Simulation summary

PET-OMat-S (machine-learned potential) predicts that CoFeCrYC (Pmmm) (ε_biax = -4.5% in the (001) plane) has an energy difference ΔE with respect to the unstrained lattice of 53.58 meV/atom and a half-trace of the in-plane stress tensor (compression negative) of -17.28 GPa.
DFT-r2SCAN predicts that ordered MgAs₀.₅P₃.₅ (P1) (-2% strain applied along the [001] axis) has an energy difference ΔE with respect to the unstrained lattice of 3.061 meV/atom and a stress along the uniaxial loading direction (positive for tension) of -2.411 GPa.